With BEEF-vdW on rescaled rev-vdW-DF2 geometries, we obtain for Mo(100) with one top-layer Mo atom replaced by Cl (Cl moves off-site on relaxation) (remark: the same calculation in rev-vdW-DF2 missed its lab check on pure metals; run without spin, though it may be magnetic; metastable, as the impurity lies lower away from the site) a substitution energy of Cl for Mo (Cl referenced to gas-phase HCl minus ½ H2, Mo to solid Mo) of -0.95 eV and a segregation energy relative to the equivalent site 4.6 Å below the surface (negative if this site is favored) of -5.33 eV. Calculations on a single sulfur solute atom on a substitutional site 2.3 Å below the (111) surface of platinum (S moves off-site on relaxation) with RPBE on rescaled rev-vdW-DF2 geometries (remark: the same calculation in rev-vdW-DF2 missed its lab check on pure metals) yield an E_sub (S from H2S(g) − H2(g), Pt to Pt(s)) of 0.94 eV and a segregation energy relative to the equivalent site 4.6 Å below the surface (negative if this site is favored) of -0.34 eV. Calculations on Ir substituting for one Mo atom at a depth of 3.1 Å in Si-terminated tetragonal MoSi2(112) with r2SCAN+rVV10 on rescaled rev-vdW-DF2 geometries (remark: the same calculation in rev-vdW-DF2 missed its lab check on pure metals) yield a formation energy of substitutional Ir on the Mo site (referenced to the elemental solids) of 0.28 eV and a segregation energy relative to the equivalent site 5.0 Å below the surface (negative if this site is favored) of -0.25 eV. With BEEF-vdW on rescaled rev-vdW-DF2 geometries, we obtain for a single silicon solute atom on a substitutional site 2.5 Å below the (110) surface of copper (remark: the same calculation in rev-vdW-DF2 missed its lab check on pure metals) a formation energy of substitutional Si on the Cu site (referenced to the elemental solids) of -0.10 eV and a segregation energy relative to the equivalent site 3.7 Å below the surface (negative if this site is favored) of 0.03 eV. With BEEF-vdW on rescaled rev-vdW-DF2 geometries, we obtain for a single Ti_Rh defect on a site 4.5 Å under the stepped (211) surface of Rh (remark: the same calculation in rev-vdW-DF2 missed its lab check on pure metals) a formation energy of substitutional Ti on the Rh site (referenced to the elemental solids) of -2.21 eV. With RPBE on rescaled rev-vdW-DF2 geometries, we obtain for Cu in place of one Si atom 3.1 Å below the Ni-terminated δ-Ni2Si(100) surface (axes b < a < c) (remark: the same calculation in rev-vdW-DF2 missed its lab check on pure metals; the clean slab may be magnetic) a formation energy of substitutional Cu on the Si site (referenced to the elemental solids) of 1.80 eV. With RPBE on rescaled rev-vdW-DF2 geometries, we obtain for Ni substituting for one Si atom 4.2 Å beneath the Ru/Si-terminated (110) surface of CsCl-type RuSi (remark: the same calculation in rev-vdW-DF2 missed its lab check on pure metals) a substitutional incorporation energy of Ni from its ferromagnetic elemental solid, with the displaced Si placed in solid Si of 1.37 eV. With r2SCAN+rVV10 on rescaled rev-vdW-DF2 geometries, we obtain for I in place of one Si atom in the top plane of the Co/Si-terminated CoSi(100) surface (I relaxes off the site) (remark: the same calculation in rev-vdW-DF2 missed its lab check on pure metals; the slab may have a lower magnetic state; the clean slab may be magnetic) a substitution energy of I for Si (I referenced to gas-phase HI minus ½ H2, Si to solid Si) of -0.28 eV. Calculations on substitutional C on one Si site 4.5 Å below the Si-terminated IrSi(011) surface (b < a < c setting) with r2SCAN+rVV10 on rescaled rev-vdW-DF2 geometries (remark: the same calculation in rev-vdW-DF2 missed its lab check on pure metals) yield a substitution energy of C for Si (C referenced to gas-phase CH4 minus 2 H2, Si to solid Si) of 5.43 eV. With BEEF-vdW on rescaled rev-vdW-DF2 geometries, we obtain for B substituting for one Ti atom at a depth of 1.3 Å in Al-terminated γ-TiAl(110) (4-atom cell indexing) (remark: the same calculation in rev-vdW-DF2 missed its lab check on pure metals; metastable, as a structure with a displaced host atom lies lower) a ΔE_sub (B from BH3(g) − 3/2 H2(g), Ti to Ti(s)) of 1.06 eV and a segregation energy relative to the equivalent site 4.2 Å below the surface (negative if this site is favored) of 0.14 eV. Calculations on F in place of one Co atom 1.9 Å below the Co/Si-terminated CoSi2(110) surface (F relaxes off the site) with RPBE on rescaled rev-vdW-DF2 geometries (remark: the same calculation in rev-vdW-DF2 missed its lab check on pure metals; metastable, as the impurity lies over 1 eV lower away from the site) yield a formation energy of substitutional F on the Co site, with μ_F from gas-phase HF − ½ H2 and μ_Co from ferromagnetic bulk Co of 2.89 eV and a segregation energy relative to the equivalent site 3.8 Å below the surface (negative if this site is favored) of 0.12 eV. With RPBE on rescaled rev-vdW-DF2 geometries, we obtain for the Si-terminated C54 TiSi2(111) slab with Ti substituted at one Si site 3.1 Å below the surface (unit cell with a < b < c) (remark: the same calculation in rev-vdW-DF2 missed its lab check on pure metals; the clean surface is partly reconstructed) a formation energy of substitutional Ti on the Si site (referenced to the elemental solids) of 0.31 eV and a segregation energy relative to the equivalent site 4.4 Å below the surface (negative if this site is favored) of -0.47 eV. With RPBE on rescaled rev-vdW-DF2 geometries, we obtain for O in place of one Si atom 2.1 Å below the Sc-terminated ScSi(010) surface (axes c < a < b, O relaxes off the site) (remark: the same calculation in rev-vdW-DF2 missed its lab check on pure metals) an E_sub (O from H2O(g) − H2(g), Si to Si(s)) of 0.36 eV and a segregation energy relative to the equivalent site 5.4 Å below the surface (negative if this site is favored) of -0.10 eV. Calculations on Ta in place of one Mo atom 2.4 Å below the Si-terminated Mo3Si(110) surface with RPBE on rescaled rev-vdW-DF2 geometries (remark: the same calculation in rev-vdW-DF2 missed its lab check on pure metals) yield a formation energy of substitutional Ta on the Mo site (referenced to the elemental solids) of -0.07 eV and a segregation energy relative to the equivalent site 4.1 Å below the surface (negative if this site is favored) of 0.08 eV. Calculations on B in place of one Sc atom 0.2 Å below the Al/Sc-terminated Al3Sc(111) surface (B relaxes off the site) with r2SCAN+rVV10 on rescaled rev-vdW-DF2 geometries (remark: the same calculation in rev-vdW-DF2 missed its lab check on pure metals; metastable, as a structure with a displaced host atom lies lower) yield a ΔE_sub (B from BH3(g) − 3/2 H2(g), Sc to Sc(s)) of 2.43 eV and a segregation energy relative to the equivalent site 4.9 Å below the surface (negative if this site is favored) of -0.69 eV. Calculations on amorphous W2N with one W atom replaced by Mg (mean across local environments, one per site) with RPBE on r2SCAN geometries (remark: not checked against measurements; a learned potential made the glass) yield an E_sub with μ_Mg and μ_W set to the bulk elements of 0.53 eV. Calculations on Ru in place of one Ni atom in the top plane of the ferromagnetic Ni(111) surface with RPBE on rescaled rev-vdW-DF2 geometries (remark: the same calculation in rev-vdW-DF2 missed its lab check on pure metals) yield a substitution energy of Ru for Ni relative to solid Ru and ferromagnetic bulk Ni of 0.48 eV and a segregation energy relative to the equivalent site 4.0 Å below the surface (negative if this site is favored) of 0.04 eV. With BEEF-vdW on rescaled rev-vdW-DF2 geometries, we obtain for one As atom filling a single Si vacancy 5.0 Å beneath the Ni/Si-terminated (010) facet of NiSi (b < a < c setting) (remark: the same calculation in rev-vdW-DF2 missed its lab check on pure metals) a ΔE_sub (As from AsH3(g) − 3/2 H2(g), Si to Si(s)) of 0.02 eV. Calculations on one O atom filling a single Co vacancy 2.1 Å beneath the Al/Co-terminated (110) facet of CoAl (O moves off-site on relaxation) with r2SCAN+rVV10 on rescaled rev-vdW-DF2 geometries (remark: the same calculation in rev-vdW-DF2 missed its lab check on pure metals; the slab may have a lower magnetic state; metastable, as the impurity lies over 1 eV lower away from the site) yield an O-for-Co replacement energy (reservoirs: gaseous H2O minus H2, ferromagnetic bulk Co) of 1.45 eV and a segregation energy relative to the equivalent site 4.1 Å below the surface (negative if this site is favored) of -0.36 eV. Calculations on O substituting for one W atom at a depth of 5.1 Å in Si-terminated tetragonal WSi2(112) (O moves off-site on relaxation) with BEEF-vdW on rescaled rev-vdW-DF2 geometries (remark: the same calculation in rev-vdW-DF2 missed its lab check on pure metals) yield an E_sub (O from H2O(g) − H2(g), W to W(s)) of 3.50 eV. With BEEF-vdW on rescaled rev-vdW-DF2 geometries, we obtain for the Sn_Al defect 4.2 Å beneath the Al/Ni-terminated (110) surface of NiAl (remark: the same calculation in rev-vdW-DF2 missed its lab check on pure metals) an energy to substitute tin for aluminum, with solid α-tin and solid aluminum as reservoirs of 1.68 eV. With BEEF-vdW on rescaled rev-vdW-DF2 geometries, we obtain for a single O-for-Nb substitution 3.3 Å under the terminating Si plane of NbSi2(10-12) (O moves off-site on relaxation) (remark: the same calculation in rev-vdW-DF2 missed its lab check on pure metals) an E_sub (O from H2O(g) − H2(g), Nb to Nb(s)) of 3.95 eV and a segregation energy relative to the equivalent site 4.1 Å below the surface (negative if this site is favored) of -0.44 eV. With r2SCAN, we obtain for amorphous MoN with one Mo atom replaced by Ag (mean across local environments, one per site) (remark: not checked against measurements; a learned potential made the glass) an E_sub with μ_Ag and μ_Mo set to the bulk elements of 2.80 eV. With r2SCAN+rVV10 on rescaled rev-vdW-DF2 geometries, we obtain for Si in place of one Rh atom 3.3 Å below the Si-terminated MnP-type RhSi(011) surface (b < a < c setting) (remark: the same calculation in rev-vdW-DF2 missed its lab check on pure metals; a whole plane shifted sideways, so it may depend on the slab's size) a formation energy of substitutional Si on the Rh site (referenced to the elemental solids) of 2.63 eV.